Computed values

P_i migration in α-Al2O3 in #167 (path: the lowest for long-range travel, charge -1) was studied in HSE06 (remark: a rival form or path lies close; not checked against measurements), where its migration volume (positive if pressure raises the barrier) equals 6.2 Å3, its dE_m/dε for in-plane biaxial strain, (001) plane (ε > 0 in tension) equals 53 meV/%, its minimum strain derivative of the migration barrier over orientations, uniaxial stress along [100] (tensile strain positive) equals -18 meV/% and its upper limit over orientations of the slope of hopping barrier versus tensile strain, uniaxial loading along [100] equals 56 meV/%.

the gas-phase reaction cyclo[C(CH2CH3)CH2CH2CH2CH] → cyclo[C(CH2CH3)CH2CH2CHCH] + H was studied in a collision-limit estimate on ωB97M-V//PBE0-D3(BJ) with Lindemann falloff (remark: not checked against measurements), where its log k upper limit (base 10, k in s⁻¹) at 300 °C and 100 Pa N2 equals -15.2.

Within ωB97M-V//ωB97X-D3(BJ), the gas-phase dissociation Ru(allyl)I(CO)⁺ → Ru(allyl)I + CO⁺ (remark: not checked against measurements) is found to have a ΔE_diss(0 K) of 8.02 eV.

Within ωB97M-V//ωB97X-D3(BJ), the gas-phase ion-pair formation e⁻ + Sr(C5Me5)2 → Sr(C5Me5)⁺ + C5Me5⁻ + e⁻ (remark: not checked against measurements) is found to have a 0 K thermochemical threshold energy of 6.77 eV.

A Zn atom (bonded to 4 O at 1.91 to 2.11 Å) (the lower in coupling of 2 such) in amorphous indium-zinc oxide (1:5 In:Zn) (defect-free, melt-quenched sample 2) was studied in r2SCAN with semicore states (remark: such values missed their lab check; a learned potential made the glass), where its C_Q(⁶⁷Zn) equals -19.8 MHz.

O vacancy in amorphous In–Ga–O with a cation ratio In:Ga of 1:5 (180-atom cell, configuration 4) was studied in HISS (remark: a learned potential made the glass; not checked against measurements; corrected for the glass's own relaxation), where its energy of the conduction band minimum relative to the (+2/0) transition level, between each charge state's most favourable site equals 0.46 eV.

a free pair of neutral aluminum and selenium atoms (b = 0 trajectory on the lowest electronic state found, as a function of relative translational energy) was studied in scalar-relativistic Hartree-Fock (remark: not checked against measurements), where its r_min at 1000 eV equals 0.4823 angstrom and its r_min at 3000 eV equals 0.3176 angstrom.

Within rev-vdW-DF2, TiAl2 in I41/amd is found to have a shortest Al-Al interatomic distance of 2.716 angstrom, a minimum Al-Ti distance of 2.732 angstrom and a shortest Ti-Ti interatomic distance of 3.021 angstrom.

Within r2SCAN+rVV10, acetone adsorbed on amorphous SiO2 with 4.1 Si-CH3 per nm² (coverage 0.69 per nm², reacted: C4H9O (with CH3 from the surface, on Si)) (remark: not checked against measurements; one small patch, and a learned potential made the glass; other products may be lower) is found to have a reactive adsorption energy relative to the gas-phase molecule (negative = exothermic) of -1.66 eV.

CN adsorbed on the Si-terminated (112) surface of tetragonal MoSi2 was studied in rev-vdW-DF2, where its q_Bader(ads) equals -0.86 e, its adsorption-induced work function change at a coverage of one adsorbate per 1.24 nm² equals 0.83 eV and its harmonic ν_max of the adsorbate equals 2160 1/cm.

Within r2SCAN+rVV10, the reaction Si-O + HCl → Si-Cl + H-O of one molecule with one Si-O bond in Si27C18O45H54 model of porous organosilicate glass (SiCOH) with two methyls for every three silicon atoms (in the transition state, for a 1.62 Å bond chosen as representative, where the Si under attack is bound to 3 O and 1 C and the departing O to 2 Si at 141° to the bond) (remark: the glass is a bond-switching model) is found to have a distance between the attacked Si and the leaving O of 1.89 angstrom, a d(Si–Cl) between the attacked atom and the Cl from the molecule of 2.40 angstrom, a distance between the Cl of the molecule and the transferred H of 1.92 angstrom and a distance between the leaving O and the transferred H of 1.00 angstrom.

Within r2SCAN+rVV10, one CO molecule in amorphous hydrogenated silicon carbonitride (a-SiCN:H) containing 21 at.% hydrogen (Si46N32C26H28 model) (bottleneck in one cell, ring of 11 Si + 7 C + 4 N, center 1.87 Å from the closest atom of the pristine glass, closest contact d(O–H) = 2.07 Å) (remark: not checked against measurements; the glass is a bond-switching model; for the intact gas, which may also react with the glass) is found to have an energy barrier for permeation from the gas phase to the highest saddle point on the most favourable path through the glass of 0.49 eV and a zero-point energy correction to the permeation barrier of 0.04 eV.

Within r2SCAN+rVV10, a MoS2 nanosheet one layer thick, carrying 0.7 O adatoms per square nanometre (lateral cell area of 1.40 nm²) (remark: from a provisional projection) is found to have a ⟨ICOHP⟩ of intact S–Mo back bonds, before modification, surface S sites taking up 1 added O of -3.46 eV and a mean ICOHP per intact S–Mo back bond in the modified surface, surface S carrying 1 added O of -3.53 eV.

Within RPBE, the fcc Cu Σ5(210)[001] symmetric tilt grain boundary with substitutional Bi (coverage of 1 Bi per 0.14 nm² of grain boundary, strained in tension perpendicular to the boundary at 0 K without Poisson contraction, 30-site bicrystal supercell with a smallest lateral dimension of 3.6 Å and boundaries separated by 12 Å) (remark: not checked against measurements) is found to have an ideal tensile strength change vs. pristine GB of -42.5 %.

An O atom (bonded to 1 In, 1 Ga and 2 Zn; 2.61 Å from the defect) at an O vacancy holding one H (charge -1; as H on metal; the missing O was bonded to 1 In, 2 Ga and 1 Zn; nearest metals Ga at 2.0 Å, Zn at 2.0 Å, Ga at 2.2 Å, In at 2.4 Å and Zn at 3.3 Å) in amorphous InGaZnO4 was studied in r2SCAN (remark: such values missed their lab check; a learned potential made the glass; it may ionize in a larger cell; metals trap two of the electrons, and in HSE06 such forms are almost never as stable as charge +1), where its ¹⁷O NMR quadrupolar coupling parameter C_Q equals 3.76 MHz and its EFG asymmetry parameter η equals 0.66.

tetragonal Al3Zr (D0₂₃ structure) was studied in PBEsol (remark: not checked against measurements), where its spin-summed Fermi surface area equals 16.1 Å⁻², its ⟨vF⟩ equals 7.33 ×10⁵ m/s and its DOS at EF equals 0.255 states/(eV atom).